Formula	Symmetry	Case	Method	Remark	Result
InGaZnO4 (IGZO)	P2/m	pair made of a vacant indium site and a hydrogen interstitial, with its cations ordered, on the In site with 6 O neighbours at a mean 2.19 Å, net spin 1 μB at charge +1 and 0 μB at charge 0	DD-r2SCAN	one charge is never the lowest (negative U); such barriers missed their lab check, and real ones can be far lower	classical capture barrier from the configuration-coordinate curves (electron capture at charge +1) 0.03 eV; Marcus capture barrier (electron capture at charge +1) 0.04 eV; Marcus capture barrier (hole capture at charge 0) 0.03 eV
wurtzite aluminum nitride	P63mc	pair made of germanium on the aluminum site and oxygen on the nitrogen site, charge +1, spin 1/2, about Cs symmetry, nucleus: Ge with 3 N at 1.89 to 1.90 Å, part of the defect and with the most spin	HSE06	this charge is never the stable one; the isotropic part lacks core polarization	isotropic ⁷³Ge hyperfine coupling a -558 MHz; axial ⁷³Ge hyperfine coupling b (A∥ = a + 2b) -21.7 MHz